DFT results

GeO (Pca21), two-dimensional structure, 2 layers
functional: hybrid DFT (HSE06)
E_vac − E_CBM: 2.6 eV

ScIn3GaN5 (R3m), (11-20) face, 3.4 Å film
functional: DFT (r2SCAN)
E_vac − E_CBM: 3.4 eV

Cu2O3 (Fdd2), (010) face, 14.9 Å film
functional: r²SCAN+D3(BJ)
E_vac − E_CBM: 6.8 eV

Sc2CF2 (P-3m1), two-dimensional structure, 1 layer
functional: DFT (LDA)
E_vac − E_CBM: 4.4 eV

ordered Hg0.5Zn0.5O (I-42d), (110) face, 3.5 Å film
functional: vdW-DF3-opt1
E_vac − E_CBM: 4.7 eV

Na3NbSe4 (I-43m), (001) face, 11.0 Å film
functional: DFT (r2SCAN)
E_vac − E_CBM: 4.3 eV

SnS (Cmc21), sheet, 2 layers
functional: r²SCAN+rVV10
E_vac − E_CBM: 3.3 eV
experimental value: SnS (Pnma): electron affinity 3.65 eV (single crystal, 300 K, XPS and IPES)

Sr2Cu2ZnO2S2 (I4/mmm), (100) face, 4.0 Å film
functional: hybrid DFT (HSE06)
E_vac − E_CBM: 1.6 eV